We ran B3LYP-D4/C-PCM with no outer waters on [SnF2(OH)3(H2O)]⁻ in aqueous solution (octahedral, singlet) and found that its bond length from Sn to F is 2.033 Å, its shortest bond length from Sn to hydroxide is 2.025 Å, its longest bond length from Sn to hydroxide is 2.034 Å and its bond length from Sn to water is 2.329 Å.